Calculated properties

crystal	symmetry	case	functional	remark	result
Mg/W co-doped tetragonal ZrO2 (P42/nmc) with 6.25% Mg and 6.25% W on the cation sites	-	zero external stress, random alloy modelled by one Zr28Mg2W2O64 SQS	PBEsol	the same calculation in r2SCAN+rVV10 missed its lab check; the tetragonal cell is distorted, and is tetragonal only on average	energy relative to the polar o-phase (Pca2_1) 10.8 meV per formula unit
amorphous gallium zinc oxide with an atomic Ga:Zn ratio of 1:1	-	O atom (bonded to 1 Ga and 3 Zn; 3.24 Å from the defect) at interstitial H (charge +1; as a hydroxyl; nearest metals Ga at 2.4 Å, Ga at 2.5 Å, Zn at 2.8 Å, Zn at 2.8 Å and Ga at 3.0 Å)	HSE06 on r2SCAN geometries	such values missed their lab check; a learned potential made the glass; the sign means little, as η is near 1	¹⁷O QCC (C_Q) -2.03 MHz
substitutional Ga on the As site near the interface of HfO2 on GaAs(110)	-	interface 1 (HfO2 on the upper (110) face of GaAs), 1.1 Å into GaAs, bonded to 3 Ga + 1 Hf	HSE06	one site in one model; not converged with the cell's size; this method missed its lab check; includes rebonding	defect transition level above the valence band of GaAs for charge 0 → -1, without lattice relaxation after the transition 1.59 eV; lattice relaxation energy following the vertical 0 → -1 transition 0.60 eV; defect transition level above the valence band of GaAs for charge -1 → 0, without lattice relaxation after the transition 0.38 eV; lattice relaxation energy following the vertical -1 → 0 transition 0.61 eV; ΔQ between the relaxed geometries of charge states 0 and -1 18.4 amu^½ Å
HfO2 in the polar orthorhombic Pca2_1 structure with Y replacing 12.5% and Ge replacing 6.25% of the cations, charge-balanced by vacancies on 3.12% of the O sites	-	zero external stress, one Hf26Y4Ge2O62 SQS supercell, one domain, index 1 for the long axis and 3 for the polar axis, pointing along P relative to fluorite	r2SCAN	not checked against measurements	elastic modulus C11 318 GPa; elastic modulus C22 370 GPa; elastic modulus C33 365 GPa; elastic modulus C23 118 GPa; elastic modulus C13 95 GPa; elastic modulus C12 119 GPa
hydroxylated β-Ga2O3(010) (5.8 terminal OH/nm², 5.8 bridging OH/nm²)	-	Ga atom (in CH4GaO; bonded to O and C, and to 2 O of the surface) of the adsorbed product of the step O-GaMe2* + H2O → O-GaMe(OH)* + CH4 (earlier: GaMe3 binds at O-H and loses Me as CH4), coverage 0.73 × 10¹⁴ cm⁻²	HSE06 ΔSCF on r2SCAN+rVV10 geometries	not checked against measurements; the product may have lower forms	ΔBE(Ga 2p3/2) relative to Ga bonded to 3 C in GaMe3(g) -0.08 eV
the reaction SiHCl3* → SiCl3* + H* on Si-terminated tetragonal WSi2(112) precovered with 8.0 Cl per nm²	-	1.24 nm² cell	r2SCAN+rVV10//rev-vdW-DF2	the same calculation in rev-vdW-DF2 missed its lab check on clean surfaces' barriers; the surface itself rearranges; the layer rearranges into a lower form than its reference; counts from the reactant's rearranged layer; the top may be too high, as its layer is in a higher form than the reactant's; may include a further rebuilding of the surface	E_TS − E_IS, with the adsorbed reactant as initial state 2.95 eV
α-Al2O3	R-3c	C on Al's site next to a vacancy of Al, charge +2, spin 2, about C1 symmetry, nucleus: O with 4 Al at 1.87 to 1.99 Å, 9.97 Å from the atom with the most spin	HSE06	the ground state is unsure	a_iso(¹⁷O) -6.67 MHz; ¹⁷O anisotropic HFCC A_aniso (A∥ = A_iso + 2A_aniso) -5.86 MHz; ¹⁷O quadrupole coupling constant 3.22 MHz; η_Q 0.62; atomic spin population (Voronoi partitioning) 0.133 electrons; integrated s spin density inside the atomic PAW sphere 0.004 electrons
breaking of the Si-O bond in a cluster model of SiO2, Si(OH)2F-OSi(OH)3, on reaction with HF in the aqueous phase	-	4 additional explicit H₂O, etchant at 1 mol L⁻¹, associative reaction path	r2SCAN-D4/SMD//B3LYP-D4	this method missed its lab check	G_rel of the reactant complex (RC) at 25 °C, with the infinitely separated reactants set to zero 2.4 kJ mol⁻¹; ΔG_TS1 relative to the sum of the isolated reactants (Si–F bond making, T = 25 °C) 27.1 kJ mol⁻¹; relative free energy ΔG of the adduct IM1 at 25 °C (separated reactants taken as zero) 7.3 kJ mol⁻¹; G_rel of the 2nd TS (H transfer, 25 °C, reference: reactants at infinite separation) 24.9 kJ mol⁻¹; relative free energy at 25 °C of the adduct formed as the second intermediate, with the sum of the isolated reactants set to zero 25.8 kJ mol⁻¹; Gibbs energy ΔG of the Si–O bond-breaking transition state TS3 at 25 °C referenced to infinitely separated reactants 34.4 kJ mol⁻¹
Rh (fcc) sigma-3 (112)[1-10] symmetric tilt grain boundary containing Ag	-	Rh substitutional site, 0.5 Å off the boundary plane, 1 solute/0.71 nm²	r2SCAN	this method missed its lab check	dopant or impurity segregation energy, bulk Rh substitutional site as zero (negative if trapped) -0.23 eV
a-Al2O3-coated a-InGaZn4O7	-	interstitial O (charge -2; 0.3 Å into the amorphous Al2O3 from the interface; nearest its centre are O at 0.0 Å, Al at 1.8 Å and Al at 1.8 Å) in a stack	PBEsol on HSE06 geometries	atoms' shifts narrowly missed their lab check; one small model of the interface; includes a wider rearrangement of the stack; atoms move off their sites	defect-induced O 1s BE shift without final-state effects (one atom 3.1 Å from the defect center, higher signed value of the 2 site types there) -0.21 eV; defect-induced initial-state ΔE_B(O 1s) for one atom at a distance of 3.2 Å from the defect center -0.60 eV; defect-induced initial-state ΔE_B(Al 2p) for one atom at a distance of 3.4 Å from the defect center -0.86 eV; defect-induced initial-state ΔE_B(Zn 2p) for one atom at a distance of 3.4 Å from the defect center -0.13 eV
amorphous In-Ga-Zn oxide (In:Ga:Zn = 2:1:1)	-	O atom (neighbours Ga at 1.83 Å (which has 3 O), Zn at 1.99 Å (4 O), In at 2.18 Å (6 O); 3.35 Å from the defect) at an O vacancy with one H 3.2 Å away (charge 0; as H on metal; the missing O was bonded to 2 Ga and 1 Zn; the metals nearest to the vacant site are Ga at 1.8 Å, In at 1.9 Å, Zn at 1.9 Å, Ga at 3.2 Å and Ga at 3.3 Å)	HSE06 on r2SCAN geometries	not checked against measurements; a learned potential made the glass; this form is never the stable one in HSE06	isotropic component of the ¹⁷O hyperfine tensor -38.9 MHz; oxygen-17 principal hyperfine parameter A of smallest magnitude -26.4 MHz; oxygen-17 principal hyperfine parameter A of intermediate magnitude -26.8 MHz; ¹⁷O hyperfine principal value (largest in magnitude) -63.6 MHz
cation-codoped polar orthorhombic ZrO2 containing La (6.25% of cation sites) and W (3.12% of cation sites)	-	fully relaxed, one Zr29La2WO64 SQS, uniform shift-across (SA) switching path through Pbcm, O passing through the cation planes	r2SCAN+rVV10	not checked against measurements	ferroelectric switching energy barrier 122.6 meV per formula unit; relative energy of the reversed state (initial state = 0, dopants not redistributed) 2.6 meV per formula unit; ½ΔP on switching, c-axis component 67.1 μC/cm²
InGaZnO4 in non-crystalline form	-	reaction Zn-O + HBr → Zn-Br + H-O of one molecule with one Zn-O bond, FS, typical 1.98 Å Zn–O bond with attacked Zn (4 O) and leaving O (3 Zn, 1 In, angles to the bond 86°, 109°, 114°)	r2SCAN+rVV10	a learned potential made the glass; other bonds change too; the molecule falls apart with no barrier; the attacked bond doesn't fully break	distance of the departing oxygen atom from the attacked zinc atom 2.16 angstrom; Zn–Br_mol distance at the attacked Zn 2.43 angstrom; distance between the Br of the molecule and the transferred H 2.58 angstrom; distance between the leaving-group oxygen and the transferring hydrogen 1.00 angstrom
initially bare Ir(100), after adsorbing 13.6 O per nm²	-	removal of one surface atom as IrO3(g), 1.18 nm² cell	RPBE//r2SCAN+rVV10	not checked against measurements; an upper bound	removal energy at the easiest site found, with any ligands taken from the surface 1.91 eV
InP	F-43m, #216	ordered alloy with Mn substituting for 1 of 8 In atoms, cell formula In7MnP8, SG F-43m, charge 0, tensile axis [111], other σ_ij = 0	HSE06 on r2SCAN geometries	not checked against measurements; a rough estimate, from a coarse k-mesh; earlier instabilities weren't tested	ideal tensile strength estimated at the r2SCAN peak strain 13.3 GPa
polar orthorhombic (Pca21) HfO2 with S on 3.12% of the anion sites	-	stress-free, Hf32O62S2 cell	HSE06	not checked against measurements	arithmetic mean of the Voigt and Reuss bulk moduli 211 GPa; Hill shear modulus, G_H 111 GPa
cubic BN	F-43m, #216	Cr_{B}, charge -2, spin 5/2, about Td symmetry, nucleus: Cr with 4 N at 1.88 Å, part of the defect and with the most spin	DD-PBE0 on HSE06 geometries	-	atomic spin population (Voronoi partitioning) 3.648 electrons
clean, distorted cubic TaN(100) surface	-	C atom (bonded to 3 H and C; one of 3 alike) of intact adsorbed AlEt3, coverage 0.65 × 10¹⁴ cm⁻²	PBEsol ΔSCF on r2SCAN+rVV10 geometries	not checked against measurements; the thin slab distorts; the surface is metastable, as it has a lower form; the slab is probably too thin, so it may be 0.4 eV off	core-level C 1s binding-energy shift (relative to C bonded to 3 H and C in gaseous AlEt3, after adding the adsorbate-free surface's work function) -1.45 eV
substitutional fluorine impurity (F_O) in amorphous In-Ga-Zn-O of composition In:Ga:Zn = 5:1:3	-	O position, pre-defect bond distances (Å): 1.92 (Ga), 2.14 (Zn), 2.26 (In), 2.28 (In)	HSE06	a learned potential made the glass; not checked against measurements; one site in one model	Fermi level, counted upwards from the conduction band minimum, at which the ion takes two electrons and parts into a neutral O vacancy and a distant ion (charge +1) 0.93 eV
reactant complex of the gas-phase protolysis ScCp3 + CH3OH → Sc(CH3O)Cp2 + CpH	-	S = 0	ωB97X-D3(BJ)	-	H–C separation for the bond created by the reaction 1.96 angstrom; Mayer bond order of the H–C bond formed in the reaction 0.15
α-cristobalite SiO2(101) with 4.9 single silanols per nm²	-	reaction O-ZnCl* + H → O-Zn* + HCl (ligand's removal by a hydrogen atom; following O-H* + ZnCl2 → O-ZnCl* + HCl; the grafted Zn is bonded to one O and one OH of the surface), 1.63 nm² cell	r2SCAN+rVV10	not checked against measurements	transition-state energy relative to the adsorbed state 0.42 eV; transition state energy with respect to the isolated reactants 0.38 eV; reverse reaction barrier relative to the adsorbed product state 0.62 eV; energetic span of the reaction path, desorption included (largest rise from any state to a later one) 0.57 eV
Cp2WH2 + O2 thermal ALD process for W on W(110)	-	doses: 10 Pa for 2 s then 100 Pa for 10 s, with 5 s purges	a mean-field microkinetic model on r2SCAN+rVV10//rev-vdW-DF2 (worse than guessing on published processes)	this model missed its lab check; the growth of metal is probably false, as such processes give oxides; the precursor already loosens a ligand as it lands; the model has no sink for the precursor's carbon, so any that stays limits growth; saturation is unsure, as dense layers rebuild the surface; no growth of W, with solid WO3 favoured; that may be false, as this functional puts deposition too far uphill	net W growth per cycle at 100 °C 0.00 atoms/nm²; net W growth per cycle at 200 °C 0.00 atoms/nm²
HfO2(001) (monoclinic, hydroxylated, 7.6 bridging OH/nm²)	-	band of the O-H stretch of hydrogen-bonded OH bonded to two Hf (3 modes per cell) at the reacting site before the step O-H* + MoO2Cl2 → O-MoO2Cl* + HCl, slab model with a cell area of 1.1 nm²	r2SCAN+rVV10	such values missed their lab check in r2SCAN+rVV10; rough for a hydrogen-bonded group	0→1 transition wavenumber (Morse oscillator estimate) 3212 cm^-1
Pca2_1 ZrO2 (001) slab in vacuum (6 cation layers)	-	polar c axis, 1×2 supercell, 2 OH⁻ adsorbed on the positive surface and as many H⁺ on the negative, 2 Dy substituting for Zr and 1 O vacancy, all per 53 Å² cell, dopants in the central layers	r2SCAN on r2SCAN+rVV10 geometries	not checked against measurements; the doped film is only metastable; includes a rearrangement of a face; sensitive to the arrangement of H; its sign can depend on which middle layer the dopants took	Δ[E_vac(+P face) − E_vac(−P face)] on doping -1.40 eV